Calculated properties

the transition state of the gas-phase oxidative addition RhCl(CO) + HF → RhHClF(CO) (singlet path) was studied in ωB97X-D3(BJ), where its bond-breaking F···H distance equals 1.38 angstrom, its Mayer bond order of the breaking F–H bond equals 0.28, its r_Rh–F (forming bond) equals 2.03 angstrom, its Mayer bond order of the incipient Rh···F bond equals 0.47, its r_Rh–H (forming bond) equals 1.56 angstrom and its Mayer bond order of the incipient Rh···H bond equals 0.66.
Within ωB97X-D3(BJ), the transition state of the gas-phase oxidative addition Rh(Me-amd)(CO)2 + HF → RhH(Me-amd)F(CO)2 (singlet path; Me-amd: N,N'-dimethylacetamidinate) is found to have a bond-breaking F···H distance of 1.51 angstrom, a Mayer bond order of the breaking F–H bond of 0.22, a r_Rh–F (forming bond) of 2.20 angstrom, a Mayer bond order of the incipient Rh···F bond of 0.43, a r_Rh–H (forming bond) of 1.54 angstrom and a Mayer bond order of the incipient Rh···H bond of 0.69.